Calculated properties

At the HSEsol level, the (010) facet of Ga2S2Te in No. 9 (slab thickness = 6.9 Å) shows a theoretical minimum vertical band gap of 1.937 eV.